r2SCAN+rVV10 predicts that a single Zn adatom on clean Ge(100)-p(2×2) with buckled dimers has an adatom–Ge bond length (shortest) at the most stable site of 2.48 Å, a vertical distance above the outermost atom of the clean surface, at the minimum-energy site of 0.46 Å, a net atomic charge from Bader analysis at the most stable site of 0.32 e and an abs(μ_spin) on the adatom (Hirshfeld, lowest site) of 0.00 μ_B.